First-principles data

r2SCAN0 gives BaHo2ZnO5 (Pnma) (remark: 4f levels left out) a calculated direct band gap of 5.80 eV.
r2SCANh predicts that Sm2Mn3Sb4S12 (C2/m) (remark: 4f levels left out) has a calculated direct band gap of 2.07 eV. As measured, it has an optical gap of 1.5 eV.
HSE06+D3 gives beta-PbO2 a calculated direct band gap of 0.49 eV.
RPBE gives CaTiSiO5 (C2/c) a calculated direct band gap of 3.00 eV.
GLLB-SC gives B4C (Cm) (on the r2SCAN structure) a calculated direct band gap of 4.59 eV. Experimentally, B4C (R-3m) has a band gap of 2.09 eV (optical measurements).
HSE06+D3 gives Ir2S3 (Pbcn) a calculated direct band gap of 1.87 eV.
HSEsol gives gamma-InSe (R3m) a calculated direct band gap of 1.19 eV. In experiments on it, the smallest direct gap is 1.35 eV (rhombohedral).
G0W0 from PBE predicts that Ag2In2GeSe6 (Cc) (geometry optimized at the r²SCAN+rVV10 level) has a calculated direct band gap of 1.26 eV. Measurements on it find an optical gap of 1.55 eV (single crystal, 300 K).
r2SCAN, corrected for spin-orbit coupling predicts that alpha-PbAlO(BO3) has a calculated direct band gap of 3.29 eV.
G0W0 from HSE06 predicts that CaAlSiN3 (Cc) (structure relaxed at the r²SCAN level) has a calculated direct band gap of 5.95 eV. When CaAlSiN3 (Cmc21) is measured, the optical gap is 5.3 eV (powder, absorption edge, approximate, diffuse reflection).
B3LYP predicts that wurtzite ZnS has a calculated direct band gap of 3.40 eV. Measurements on it find a band gap of 3.91 eV (2H, 2 K, gap at Gamma).
DFT-PBEsol gives BiMg2VO6 (Pnma) a calculated direct band gap of 3.27 eV.